DFT results

SnCoCa (P4/nmm) / MACE-MPA-0 (machine-learned potential) / G$_{Hill}$ 25.22 GPa / polycrystalline Young's modulus (Hill) 63.70 GPa / stiffness matrix element C11 88.13 GPa / stiffness matrix element C12 24.79 GPa / stiffness matrix element C13 26.52 GPa / stiffness matrix element C33 72.48 GPa
TiHf$_2$Te$_6$ (R$\bar{3}$) / rVV10 / ΔH$_f$ -0.71 eV atom⁻¹
TiHf$_2$Al (P4/mmm) / PBEsol+DMFT / largest lasting magnetic moment of any d shell in the paramagnetic regime 0.156 Bohr magnetons / largest equal-time local magnetic moment of any d shell 1.633 Bohr magnetons / m*/m$_{band}$ 1.071
Sr2CaTe3 (P-3m1) / OFR2 / ΔH$_f$ -1.84 eV atom⁻¹